Calculated properties

compound, symmetry, case, method, result
ZrO2, Pca21, "Ba substituting for Zr, 1 in 16", r2SCAN+D3(BJ), ΔE_sub 7.86 eV
InGaF6, R-3, -, r2SCAN+D3(BJ)-ATM, average electron effective mass 0.51 mₑ
Sr2MgIr4Sb3, P-4m2, -, r2SCAN, unit cell dimension a 4.376 Å; c-axis lattice parameter 11.19 Å
GdPdTl, P-62m, "(10-10) facet, 13.3 Å film", r2SCAN, E_vac − EF 3.41 eV